Formula & Symmetry & Case & Functional & Remark & Top optical phonon [cm⁻¹] \\
\hline
hcp metallic silver & P63/mmc & +1.5% shear strain between [11-20] and [0001] & HSE06 & without LO-TO splitting & 162 \\
Mg5ZnS2Te4 & P3m1 & - & HSE06 & without LO-TO splitting & 374 \\
Al3 V2 & C2/m & +1% uniaxial strain along [001] & PBEsol & without LO-TO splitting & 366 \\
C4 Hf1 Sn2 Ti1 & P3m1 & -3% biaxial strain in the (11-20) plane & r2SCAN & without LO-TO splitting & 769 \\